Computed values

HSE06 run on ordered Ba0.5Sr1.5ZnAsSb in Pm finished: average bond length from Ba to its 2 closest atoms = 3.169 Å, average bond length from Sr to its 2 closest atoms = 3.064 Å
r2SCAN run on ordered Ba0.5Ca2.5SiO in Imm2 finished: average bond length from Ba to its 2 closest atoms = 2.639 Å
r2SCAN run on ordered Ba1.5Ca2.5Cd in P1 finished: average bond length from Ba to its 2 closest atoms = 3.562 Å